monoclinic HfO2 (space group P21/c), Si on Hf's site next to interstitial H, charge +1, atom: Hf with 7 O at 2.02 to 2.47 Å, 3.1 Å from the defect
functional: PBEsol ΔSCF on r²SCAN geometries
remark: such values missed their lab check, which had only other elements; the frozen core may make Hf's shifts 10 to 20% too large
core-level Hf 4f binding-energy shift (relative to the perfect crystal): 0.60 eV